{"compound": "PdAgH", "space_group": "R3m", "method": "r²SCAN", "net spin moment [μB per atom]": 0.0}
{"compound": "Ge4H4Se", "space_group": "Pm", "method": "optB86b-vdW", "net spin moment [μB per atom]": 0.0}
{"compound": "NaSrAu4", "space_group": "Imm2", "method": "GGA-PBEsol", "net spin moment [μB per atom]": 0.0}
{"compound": "TlTaCl6", "space_group": "R-3", "method": "r²SCAN+rVV10", "net spin moment [μB per atom]": 0.0}
{"compound": "ScNb3C4", "space_group": "P4/mmm", "method": "r²SCAN+rVV10", "net spin moment [μB per atom]": 0.0}
{"compound": "IrBe2", "space_group": "I4/mmm", "method": "GGA-PBEsol", "net spin moment [μB per atom]": 0.0}
{"compound": "HfTiN2", "space_group": "P63/mmc", "method": "r²SCAN", "net spin moment [μB per atom]": 0.0}
{"compound": "KAcPo2", "space_group": "P-3m1", "method": "r²SCAN+rVV10", "net spin moment [μB per atom]": 0.0}
{"compound": "Al9BAsN9", "space_group": "P3m1", "method": "r²SCAN+rVV10", "net spin moment [μB per atom]": 0.0}
{"compound": "LiTiNb2In2", "space_group": "P4/mmm", "method": "r²SCAN", "net spin moment [μB per atom]": 0.0}
{"compound": "Hf2NbTe2", "space_group": "I4/mmm", "method": "vdW-DF3-opt2", "net spin moment [μB per atom]": 0.0}
{"compound": "BaCaAu2", "space_group": "Pmmn", "method": "r²SCAN", "net spin moment [μB per atom]": 0.0}
{"compound": "LiNi6Si4", "space_group": "P-6m2", "method": "r²SCAN", "net spin moment [μB per atom]": 0.0}
{"compound": "RhGa3", "space_group": "P42/mnm", "method": "r²SCAN", "net spin moment [μB per atom]": 0.0}
{"compound": "La3AlBr3", "space_group": "Pm-3m", "method": "r²SCAN+rVV10", "net spin moment [μB per atom]": 0.0}
{"compound": "HgRh2S4", "space_group": "Fd-3m", "method": "r²SCAN", "net spin moment [μB per atom]": 0.0}